Calculated properties

- HfVSi4 in Pm, monoclinic: r2SCAN+D3(BJ) calculated band gap 0.00 eV
- CuAgTl2Sn4P8 in C2, monoclinic: GGA-PBE calculated band gap 0.00 eV